Within r2SCAN, AlGeP (P3m1) is found to have a heat of formation of -0.43 eV per atom.
Within r2SCAN+U, Sr$_{2}$LaFe$_{3}$O$_{9}$ (P$\bar{3}$m1) is found to have a heat of formation of -2.44 eV per atom.
Within r2SCAN+rVV10, KSn2Br5 (I4/mcm) is found to have a heat of formation of -1.14 eV per atom.
CsNiI$_{3}$ (P6$_{3}$/mmc) was studied in r2SCAN+U+rVV10, where its heat of formation equals -0.89 eV per atom.
Within r2SCAN+rVV10, Hg$_{2}$PCl$_{2}$ (C2/m) is found to have a heat of formation of -0.63 eV per atom.
Within r2SCAN+U, rhombohedral double perovskite La$_{2}$NiMnO$_{6}$ is found to have a heat of formation of -2.84 eV per atom.
Within r2SCAN, LiBaF$_{3}$ (Pm$\bar{3}$m) is found to have a heat of formation of -3.80 eV per atom.
Within r2SCAN+U, FeTiTaO6 (P42nm) is found to have a heat of formation of -2.81 eV per atom.
Sr$_{2}$Al$_{2}$GeO$_{7}$ (P2$_{1}$) was studied in r2SCAN, where its heat of formation equals -3.02 eV per atom.
Within r2SCAN, YbNiSi2 (Cmcm) is found to have a heat of formation of -0.76 eV per atom.
Experiment gives ZnSeO4 (phase not stated) a formation enthalpy of -664.73 kJ/mol (298.15 K, solution calorimetry). ZnSeO$_{4}$ (Cmcm) was studied in r2SCAN, where its heat of formation equals -1.03 eV per atom.
Within r2SCAN, YSbF8 (P21/m) is found to have a heat of formation of -3.24 eV per atom.
Within r2SCAN, MnInCr$_{4}$Se$_{8}$ (F$\bar{4}$3m) is found to have a heat of formation of -0.83 eV per atom.
Within r2SCAN, La$_{3}$Y$_{13}$O$_{24}$ (C2) is found to have a heat of formation of -3.82 eV per atom.
As measured, PdCl2 (phase not stated) has a formation enthalpy of -45.4 kcal/mol, or -0.656 eV/atom (298 K). gamma-PdCl$_{2}$ was studied in r2SCAN+rVV10, where its heat of formation equals -0.71 eV per atom.
Experiment gives Ca(OH)2 (P-3m1) a formation enthalpy of -235.5 kcal/mol, or -2.042 eV/atom (CdI2 type, 298 K). Within r2SCAN+rVV10, Ca(OH)$_{2}$ (P$\bar{3}$m1) is found to have a heat of formation of -2.05 eV per atom.
Within r2SCAN+U, YCoW2O8 (P2) is found to have a heat of formation of -2.44 eV per atom.
InGaP$_{2}$S$_{8}$ (P222) was studied in r2SCAN+rVV10, where its heat of formation equals -0.43 eV per atom.
Nb3AsTe3 (P63/m) was studied in r2SCAN, where its heat of formation equals -0.64 eV per atom.
Within r2SCAN+rVV10, ZrS$_{2}$I$_{2}$ (C2/m) is found to have a heat of formation of -1.11 eV per atom.
Within r2SCAN, Ca$_{3}$Ta$_{2}$O$_{8}$ (I4$_{1}$/a) is found to have a heat of formation of -3.31 eV per atom.
Experiment gives In2Se3 (phase not stated) a formation enthalpy of -345.6 kJ/mol, or -0.7164 eV/atom (298 K). Within r2SCAN+rVV10, In$_{2}$Se$_{3}$ (Imm2) is found to have a heat of formation of -0.66 eV per atom.
Tl$_{2}$C$_{2}$O$_{4}$ (P2$_{1}$/c) was studied in r2SCAN+rVV10, where its heat of formation equals -1.15 eV per atom.
AlSiP (P3m1) was studied in r2SCAN, where its heat of formation equals -0.44 eV per atom.
Hf$_{3}$ZrS$_{8}$ (R$\bar{3}$m) was studied in r2SCAN+rVV10, where its heat of formation equals -1.80 eV per atom.
Sr$_{2}$Zn$_{2}$Sb$_{2}$O (P6$_{3}$/mmc) was studied in r2SCAN, where its heat of formation equals -1.31 eV per atom.
Ag$_{3}$In(AsO$_{4}$)$_{2}$ (C2/m) was studied in r2SCAN, where its heat of formation equals -1.11 eV per atom.
RbFeS$_{2}$ (Immm) was studied in r2SCAN+rVV10, where its heat of formation equals -1.05 eV per atom.
Within r2SCAN, Cd2B2O5 (P-1) is found to have a heat of formation of -2.06 eV per atom.
m-LaVO$_{4}$ was studied in r2SCAN, where its heat of formation equals -3.28 eV per atom.
scheelite-type AgTcO$_{4}$ was studied in r2SCAN, where its heat of formation equals -1.23 eV per atom.
Within r2SCAN, Cd$_{2}$ZnS$_{3}$ (Imm2) is found to have a heat of formation of -0.85 eV per atom.